{"compound": "N_O defect in amorphous InGaZnO4", "system": "site: O, original bonds: O–Ga 1.84 Å, O–Ga 1.88 Å, O–Zn 2.03 Å", "method": "HSE06 (relaxed in HSE06)", "remark": "a learned potential made the glass; not checked against measurements, and a related check on crystals missed; one site in one model", "effective correlation energy U [eV]": -0.09}